{"compound": "clean Co(0001) surface", "system": "surface Co atom (bonded to 9 Co, and to Ti of the adsorbate; 0.1 Å below the adsorbate-free surface's top heavy atom) beside the adsorbed product of the step TiCl4 → TiCl3* + Cl*, adsorbed at an areal density of 1.19/nm²", "method": "r²SCAN ΔSCF on r²SCAN+rVV10 geometries", "remark": "its lab check passed, but had no case like this; its calibration, in a metal, may not carry over; the product may have lower forms; about the mean of a spin-split line", "binding energy of the Co 2p3/2 photoemission line (zero at the Fermi level, calibrated using one measured line) [eV]": 778.59}